First-principles data

ScZrCoSi2 in C2/m, (001) surface, 8.2 Å film; DFT-PBEsol; surface energy: 2.27 J/m²
BaSnF6 in Fm-3m, (001) surface, 9.1 Å thin film; DFT-PBEsol; surface energy: 0.23 J/m²